DFT results

Q: What does r2SCAN meta-GGA give for tetragonal CeFeSi (P4/nmm, tetragonal)?
A: The volume is 18.9 Å³ per atom.

Q: What does r2SCAN+rVV10 give for cubic NaUF$_{6}$ (Fm$\bar{3}$m, cubic)?
A: The shear modulus is 11 GPa and the Young's modulus is 29 GPa.

Task: estimate the r2SCAN+U result for trigonal Al$_{2}$WO$_{6}$ (P$\bar{3}$1m, trigonal).
Answer: density 6.62 g/cm³ and energy above competing phases 27 meV/atom

Task: estimate the r2SCAN meta-GGA result for cubic Ta$_{4}$CN$_{3}$ (Pm$\bar{3}$m, cubic).
Answer: volume 10.7 Å³ per atom

Task: estimate the r2SCAN+rVV10 result for tetragonal In$_{2}$AlAs$_{3}$ (I$\bar{4}$m2, tetragonal).
Answer: binding energy of a hydrogen-like donor 4.9 meV, orbital radius of a hydrogen-like donor 112.5 Å and static permittivity that screens a point charge 13.1

Q: What does r2SCAN meta-GGA give for dilute-limit Ta incorporation in hexagonal Ti$_{3}$Si (P6$_{3}$/mmc, hexagonal)?
A: The heat of solution of Ta is 0.48 eV, the heat of solution of Ta at saturation is 0.53 eV and the change of volume by one atom of Ta is 1.7 Å³.

Q: What does r2SCAN meta-GGA give for orthorhombic Nd$_{6}$P$_{4}$Te (Cmcm, orthorhombic) (remark: 4f moments left out; the magnetic order is undecided)?
A: The largest atomic moment is 0.06 μB, the magnetisation is 0.03 T and the size of the spin polarisation at Fermi level is 7 %.

Task: estimate the r2SCAN meta-GGA result for P$_{i}$ in tetragonal TaW$_{7}$ (P4/mmm, tetragonal).
Answer: binding energy of one added P atom -4.50 eV, volume that one added P atom takes up 21.0 Å³ and change of the cell's net moment with one P atom added 0.00 μB